First-principles data

[TiF5(OH)]²⁻(aq) + HF(aq) ⇌ [TiF6]²⁻(aq) + H2O by LC-ωPBE-D3(BJ)/SMD//B3LYP-D4 with no outer waters (remark: not checked against measurements, and ωB97M-V/SMD's mean absolute error on binding constants is 8.1 log units) => log10 of the equilibrium constant at 25 °C 11.6
the aqueous equilibrium [VO(OH)3] + C2H2O4 ⇌ [VO(C2O4)(OH)(H2O)2], ligand, in any protonation state: oxalate by PBE0-D3(BJ)/SMD//B3LYP-D4 with 12 explicit outer waters (remark: not checked against measurements, and ωB97M-V/SMD's mean absolute error on binding constants is 1.8 log units) => log10 of the equilibrium constant at 25 °C 2.6
the aqueous equilibrium [BF(OH)3]⁻ + HF ⇌ [BF2(OH)2]⁻ + H2O by ωB97M-V/SMD//B3LYP-D4 with no outer waters (remark: not checked against measurements, and ωB97M-V/SMD's mean absolute error on binding constants is 8.1 log units) => log10 of the equilibrium constant at 25 °C 9.1, standard Gibbs energy of reaction at 25 °C -51.9 kJ/mol
[WO4]²⁻(aq) + H4SiO4(aq) ⇌ [WO3(H2SiO4)]²⁻(aq) + H2O, ligand, in any protonation state: silicate by DLPNO-CCSD(T)/CBS//B3LYP-D4 plus ωB97M-V/SMD solvation with no outer waters (remark: not checked against measurements, and ωB97M-V/SMD's mean absolute error on binding constants is 8.1 log units) => log10 of the equilibrium constant at 25 °C -3.4
solution-phase exchange [Ge(OH)5]⁻ + C2H4O2 ⇄ [Ge(C2H3O2)(OH)4]⁻ + H2O (solvent: water), ligand, in any protonation state: acetate by ωB97M-V/SMD//B3LYP-D4 with 12 explicit outer waters plus a DLPNO-CCSD(T) correction found without them (remark: not checked against measurements, and ωB97M-V/SMD's mean absolute error on binding constants is 1.8 log units) => log10 of the equilibrium constant at 25 °C 4.8
[Ti(OH)4(H2O)2](aq) + CH2O2(aq) = [TiO(CHO2)(OH)(H2O)3](aq) + H2O, ligand, in any protonation state: formate by LC-ωPBE-D3(BJ)/SMD//B3LYP-D4 with no outer waters (remark: not checked against measurements, and ωB97M-V/SMD's mean absolute error on binding constants is 8.1 log units) => log10 of the equilibrium constant at 25 °C 4.3
aqueous speciation reaction [ZrCl(OH)3(H2O)2] + Cl⁻ + H⁺ = [ZrCl2(OH)2(H2O)2] + H2O by DLPNO-CCSD(T)/CBS//B3LYP-D4 plus ωB97M-V/SMD solvation with no outer waters and a literature proton hydration energy (remark: not checked against measurements, and ωB97M-V/SMD's mean absolute error on binding constants is 8.1 log units) => log10 of the equilibrium constant at 25 °C 10.0
aqueous speciation reaction [SbCl2(OH)(H2O)] + Cl⁻ + H⁺ = [SbCl3(H2O)] + H2O by r2SCAN-D4/SMD//B3LYP-D4 with no outer waters and a literature proton hydration energy (remark: not checked against measurements, and ωB97M-V/SMD's mean absolute error on binding constants is 8.1 log units) => log10 of the equilibrium constant at 25 °C 6.3
1:1 reaction of aqueous [MoO4]²⁻ with dissolved C2H6O2 yielding [MoO3(C2H4O2)(H2O)]²⁻, ligand, in any protonation state: ethylene glycol by ωB97M-V/SMD//B3LYP-D4 with 12 explicit outer waters (remark: not checked against measurements, and ωB97M-V/SMD's mean absolute error on binding constants is 1.8 log units) => log10 of the equilibrium constant at 25 °C -5.3, standard Gibbs energy of reaction at 25 °C 30.2 kJ/mol
aqueous conversion of [TaO(OH)3(H2O)2] and C3H6O3 into [Ta(C3H4O3)(OH)3(H2O)] with elimination of 2 H2O, ligand, in any protonation state: L-lactate by DLPNO-CCSD(T)/CBS//B3LYP-D4 plus ωB97M-V/SMD solvation with no outer waters (remark: not checked against measurements, and ωB97M-V/SMD's mean absolute error on binding constants is 8.1 log units) => log10 of the equilibrium constant at 25 °C 6.8
[TaO(OH)3(H2O)2](aq) + CH4N2O(aq) = [Ta(CH4N2O)(OH)5](aq) + H2O, ligand, in any protonation state: urea by ωB97M-V/SMD//B3LYP-D4 with no outer waters (remark: not checked against measurements, and ωB97M-V/SMD's mean absolute error on binding constants is 8.1 log units) => log10 of the equilibrium constant at 25 °C 2.6, standard Gibbs energy of reaction at 25 °C -15.0 kJ/mol
aqueous conversion of [Ti(OH)4(H2O)2] and C4H6O5 into [Ti(C4H3O5)(OH)(H2O)2] with elimination of 3 H2O, ligand, in any protonation state: L-malate by LC-ωPBE-D3(BJ)/SMD//B3LYP-D4 with no outer waters (remark: not checked against measurements, and ωB97M-V/SMD's mean absolute error on binding constants is 8.1 log units) => log10 of the equilibrium constant at 25 °C 12.5
[Sb(OH)6]⁻(aq) + Cl⁻(aq) + H⁺(aq) ⇌ [SbCl(OH)5]⁻(aq) + H2O by ωB97M-V/SMD//B3LYP-D4 with 12 explicit outer waters plus a DLPNO-CCSD(T) correction found without them (remark: not checked against measurements, and ωB97M-V/SMD's mean absolute error on binding constants is 1.8 log units) => log10 of the equilibrium constant at 25 °C 1.1
aqueous equilibrium [TiO2Cl(OH)]²⁻ + Cl⁻ + H2O + H⁺ ⇌ [TiOCl2(OH)2(H2O)]²⁻ by ωB97M-V/SMD//B3LYP-D4 with 12 explicit outer waters (remark: not checked against measurements, and ωB97M-V/SMD's mean absolute error on binding constants is 1.8 log units; a species often fell apart among outer waters) => log10 of the equilibrium constant at 25 °C 8.1, standard Gibbs energy of reaction at 25 °C -46.2 kJ/mol
[HfF2(OH)2(H2O)2](aq) + HF(aq) = [HfF3(OH)(H2O)2](aq) + H2O by ωB97M-V/SMD//B3LYP-D4 with 12 explicit outer waters plus a DLPNO-CCSD(T) correction found without them (remark: not checked against measurements, and ωB97M-V/SMD's mean absolute error on binding constants is 1.8 log units) => log10 of the equilibrium constant at 25 °C 10.3
the aqueous equilibrium [WOF4(OH)]⁻ + HF ⇌ [WOF5]⁻ + H2O by DLPNO-CCSD(T)/CBS//B3LYP-D4 plus ωB97M-V/SMD solvation with no outer waters (remark: not checked against measurements, and ωB97M-V/SMD's mean absolute error on binding constants is 8.1 log units) => log10 of the equilibrium constant at 25 °C 2.9
the aqueous equilibrium [SiO(OH)3]⁻ + C2H2O4 ⇌ [Si(C2O4)(OH)3]⁻ + H2O, ligand, in any protonation state: oxalate by DLPNO-CCSD(T)/CBS//B3LYP-D4 plus ωB97M-V/SMD solvation with no outer waters (remark: not checked against measurements, and ωB97M-V/SMD's mean absolute error on binding constants is 8.1 log units) => log10 of the equilibrium constant at 25 °C 12.5
aqueous equilibrium [ZrCl(OH)(H2O)6]²⁺ + Cl⁻ + H⁺ ⇌ [ZrCl2(H2O)6]²⁺ + H2O by r2SCAN-D4/SMD//B3LYP-D4 with 12 explicit outer waters (remark: not checked against measurements, and ωB97M-V/SMD's mean absolute error on binding constants is 1.8 log units) => log10 of the equilibrium constant at 25 °C -5.1
the aqueous equilibrium [WO(C6H4O2)(OH)2(H2O)] + C6H6O2 ⇌ [WO(C6H4O2)(C6H5O2)(OH)] + 2 H2O, ligand, in any protonation state: catecholate by r2SCAN-D4/SMD//B3LYP-D4 with no outer waters (remark: not checked against measurements, and ωB97M-V/SMD's mean absolute error on binding constants is 8.1 log units) => log10 of the equilibrium constant at 25 °C 0.3
[Hf(OH)4(H2O)2](aq) + C2H4O3(aq) = [Hf(C2H2O3)(OH)2(H2O)3](aq) + H2O, ligand, in any protonation state: glycolate by ωB97M-V/SMD//B3LYP-D4 with no outer waters (remark: not checked against measurements, and ωB97M-V/SMD's mean absolute error on binding constants is 8.1 log units) => log10 of the equilibrium constant at 25 °C 5.7, standard Gibbs energy of reaction at 25 °C -32.6 kJ/mol
[As(OH)3](aq) + C2H4O2(aq) = [As(C2H3O2)(OH)2](aq) + H2O, ligand, in any protonation state: acetate by r2SCAN-D4/SMD//B3LYP-D4 with 12 explicit outer waters (remark: not checked against measurements, and ωB97M-V/SMD's mean absolute error on binding constants is 1.8 log units; a structure keeps a stray imaginary mode) => log10 of the equilibrium constant at 25 °C -1.3
aqueous speciation reaction [ZrCl2(OH)2(H2O)2] + Cl⁻ + H⁺ = [ZrCl3(OH)(H2O)2] + H2O by LC-ωPBE-D3(BJ)/SMD//B3LYP-D4 with no outer waters and a literature proton hydration energy (remark: not checked against measurements, and ωB97M-V/SMD's mean absolute error on binding constants is 8.1 log units) => log10 of the equilibrium constant at 25 °C 6.7
[VO2(OH)2]⁻(aq) + Cl⁻(aq) + H⁺(aq) ⇌ [VO2Cl(OH)]⁻(aq) + H2O by r2SCAN-D4/SMD//B3LYP-D4 with no outer waters and a literature proton hydration energy (remark: not checked against measurements, and ωB97M-V/SMD's mean absolute error on binding constants is 8.1 log units) => log10 of the equilibrium constant at 25 °C 8.9
[Si(C6H5O2)(OH)3](aq) + C6H6O2(aq) = [Si(C6H5O2)2(OH)2](aq) + H2O, ligand, in any protonation state: catecholate by ωB97M-V/SMD//B3LYP-D4 with 12 explicit outer waters (remark: not checked against measurements, and ωB97M-V/SMD's mean absolute error on binding constants is 1.8 log units) => log10 of the equilibrium constant at 25 °C -2.7, standard Gibbs energy of reaction at 25 °C 15.5 kJ/mol
[NbO(OH)3(H2O)2](aq) + H3PO4(aq) = [NbO(H2PO4)(OH)2(H2O)2](aq) + H2O, ligand, in any protonation state: phosphate by ωB97M-V/SMD//B3LYP-D4 with no outer waters (remark: not checked against measurements, and ωB97M-V/SMD's mean absolute error on binding constants is 8.1 log units) => log10 of the equilibrium constant at 25 °C 6.6, standard Gibbs energy of reaction at 25 °C -37.6 kJ/mol
1:1 reaction of aqueous [SiO2(OH)2]²⁻ with dissolved C2H2O4 yielding [Si(C2O4)(OH)4]²⁻, ligand, in any protonation state: oxalate by PBE0-D3(BJ)/SMD//B3LYP-D4 with no outer waters (remark: not checked against measurements, and ωB97M-V/SMD's mean absolute error on binding constants is 8.1 log units) => log10 of the equilibrium constant at 25 °C 21.4
the aqueous equilibrium [Zr(OH)2(H2O)6]²⁺ + H2O2 ⇌ [Zr(O2)(H2O)6]²⁺ + 2 H2O, ligand, in any protonation state: peroxide by LC-ωPBE-D3(BJ)/SMD//B3LYP-D4 with no outer waters (remark: not checked against measurements, and ωB97M-V/SMD's mean absolute error on binding constants is 8.1 log units) => log10 of the equilibrium constant at 25 °C 6.1
the aqueous equilibrium [SbF2(OH)4]⁻ + HF ⇌ [SbF3(OH)3]⁻ + H2O by DLPNO-CCSD(T)/CBS//B3LYP-D4 plus ωB97M-V/SMD solvation with no outer waters (remark: not checked against measurements, and ωB97M-V/SMD's mean absolute error on binding constants is 8.1 log units) => log10 of the equilibrium constant at 25 °C 6.2
the aqueous equilibrium [WOF5]⁻ + HF ⇌ [WF6(OH)]⁻ by DLPNO-CCSD(T)/CBS//B3LYP-D4 plus ωB97M-V/SMD solvation with no outer waters (remark: not checked against measurements, and ωB97M-V/SMD's mean absolute error on binding constants is 8.1 log units) => log10 of the equilibrium constant at 25 °C -17.6
solution-phase exchange [MoO3(OH)]⁻ + C2H6O2 ⇄ [MoO3(C2H5O2)]⁻ + H2O (solvent: water), ligand, in any protonation state: ethylene glycol by ωB97M-V/SMD//B3LYP-D4 with no outer waters (remark: not checked against measurements, and ωB97M-V/SMD's mean absolute error on binding constants is 8.1 log units) => log10 of the equilibrium constant at 25 °C -1.8, standard Gibbs energy of reaction at 25 °C 10.4 kJ/mol
formation of [ZrF2(H2O)6]²⁺ from [ZrF(OH)(H2O)6]²⁺ and HF in aqueous solution with release of H2O by LC-ωPBE-D3(BJ)/SMD//B3LYP-D4 with no outer waters (remark: not checked against measurements, and ωB97M-V/SMD's mean absolute error on binding constants is 8.1 log units) => log10 of the equilibrium constant at 25 °C 10.0
aqueous equilibrium [TaO(OH)4(H2O)]⁻ + C2H2O4 ⇌ [Ta(C2O4)(OH)4]⁻ + 2 H2O, ligand, in any protonation state: oxalate by r2SCAN-D4/SMD//B3LYP-D4 with 12 explicit outer waters (remark: not checked against measurements, and ωB97M-V/SMD's mean absolute error on binding constants is 1.8 log units) => log10 of the equilibrium constant at 25 °C 13.7